crystal	space group	functional	calculated band gap [eV]
Lu2CAt2	P-3m1	HSE06+D3(BJ)	0.66